Simulation summary

Crystal & Symmetry & System & Method & Range of ⁵⁷Fe Mössbauer isomer shifts across sites [mm/s] & Line separation of the ⁵⁷Fe quadrupole doublet [mm/s] \\
\hline
Al2Fe2Ba2H13 & P1 & element: Fe & r2SCAN meta-GGA & 0.11 & 0.45 \\
BaFe2O4 & Ama2 & element: Fe & r2SCAN meta-GGA & 0.00 & 0.42 \\
W2Fe2Sr3O12 & R3 & element: Fe & r2SCAN meta-GGA & 0.01 & 0.26 \\
VFe2O5 & C2/c & element: Fe & r2SCAN meta-GGA & 0.26 & 2.62 \\